First-principles data

We ran TASK on an O vacancy with 2 N in place of 2 O beside it near the interface of amorphous Al2O3 on amorphous InGaZnO4 (2.4 Å into the amorphous InGaZnO4 from interface 1) (remark: one site in one model; a metastable level in HSE06; the glass itself may hold the carrier; a nearby site is lower; a lower state of another sort isn't counted; the defect moves or rebonds away from this site; includes a wider rearrangement of the stack; the same calculation in HSE06 missed its lab check) and found that its (+2/+1) charge transition level above the a-InGaZnO₄ VBM is 2.05 eV and its (+1/0) charge transition level above the a-InGaZnO₄ VBM is 0.07 eV.
We ran r2SCAN meta-GGA on interstitial H near a-SiO₂ on a-InGaZnO₄, model 2 (z = 5.0 Å into a-InGaZnO₄ (z = 0 at interface 1), nearest bonded atoms 1 O at q = +1 and 2 In at q = -1) (remark: one site in one model; one charge is only metastable; the glass itself may hold the carrier; the same calculation in HSE06 missed its lab check) and found that its (+1/-1) charge transition level above the a-InGaZnO₄ VBM is 2.49 eV.
When oxygen vacancy (V_O) close to the interface between amorphous HfO₂ and amorphous InGaZnO₄ (a-InGaZnO₄ side of interface 1, d = 1.0 Å) is calculated with HSE06 hybrid DFT (remark: one site in one model; one charge is only metastable; includes a wider rearrangement of the stack; a lower structure may be missing; this method missed its lab check), the (+2/+1) charge transition level above the a-InGaZnO₄ VBM is 4.45 eV.